Crystal; Symmetry; Case; Functional; Remark; Formation energy [eV per atom]; measured
In3Ga3P4Sb2; Cm; -; vdW-DF; -; -0.22; -
Zr10AlGaSb6; P-31m; -; LAK; doubtful: it includes the strain energy of another functional's geometry; -0.73; -
monoclinic SnPbSSe; Pm; -; rev-vdW-DF2; -; -0.55; -
Hf4Al2CN; P-3m1; -; r²SCAN; doubtful: it includes the strain energy of another functional's geometry; -1.01; -
L11 NiCu; -; -; PBE; -; 0.01; -
SnZrGe2Se8; Pmm2; -; LDA; doubtful: it includes the strain energy of another functional's geometry; -0.39; -
TiWO5; I4mm; -; PW91; doubtful: it includes the strain energy of another functional's geometry; -2.50; -
hexagonal TaCrC2; P-6m2; -; PBE; -; -0.12; -
Ba2TiRuO6; P4/mmm; -; PBEsol; -; -2.56; -
AgInSn; F-43m; -; PBEsol; -; 0.12; -
tetragonal TiZrC2; P4/mmm; -; rev-vdW-DF2; -; -0.89; -
trigonal Pb5Ge7; P3; -; LDA; doubtful: it includes the strain energy of another functional's geometry; 0.29; -
tetragonal Sr2RuSnO6; I4/m; -; PBE; doubtful: it includes the strain energy of another functional's geometry; -1.93; -
TiMoRu2N2; P4mm; -; WC; doubtful: it includes the strain energy of another functional's geometry; -0.07; -
orthorhombic tantala; Pmmn; -; r²SCAN; doubtful: it includes the strain energy of another functional's geometry; -3.10; Ta2O5 (phase not stated): formation enthalpy -486 kcal/mol (298 K)
monoclinic In2Ga2PAs3; Pm; -; PBEsol; -; -0.24; -
trigonal TiWC; P3m1; -; PET-OMat-S (machine-learned potential); -; -0.50; -
GeSiO4; P1; P1 order with 50% unlike pairs; MACE-MPA-0 (machine-learned potential); -; -2.38; -
TlCN2; P63/mmc; -; PET-OMAD-S (machine-learned potential); -; 0.36; -
HfWC2; Fd-3m; -; PBEsol; doubtful: it includes the strain energy of another functional's geometry; -0.50; -
monoclinic RuPtCu2Al8; C2; -; PBEsol; doubtful: it includes the strain energy of another functional's geometry; -0.37; -
trigonal Ga3As2Sb; P3m1; -; r²SCAN; -; -0.35; -
monoclinic W2S3Se; Cm; -; PBE+D3(BJ); -; -0.86; -
Ga8Te3Se3S2; Pm; -; PBE+D3(BJ); -; -0.47; -
trigonal Ge2SbAlTe5; P3m1; -; LDA; doubtful: it includes the strain energy of another functional's geometry; -0.11; -
hexagonal Ag2In; P63/mmc; -; SevenNet-l3i5 (machine-learned potential); -; -0.01; -
tetragonal MgSnO2; P4/nmm; -; r²SCAN+D3(BJ); doubtful: it includes the strain energy of another functional's geometry; -2.03; -
trigonal Sn5S3Se7; P3m1; -; rev-vdW-DF2; -; -0.38; -
ZrPt7Si5Ge3; Pm; -; PBE; -; -0.54; -
trigonal Ag3Bi2SbSe6; P-3m1; -; PBE; -; -0.24; -
Sr2HfZrO6; Fm-3m; -; SevenNet-l3i5 (machine-learned potential); -; -3.28; -
InAl5P2As4; Pmm2; -; PBEsol; -; -0.42; -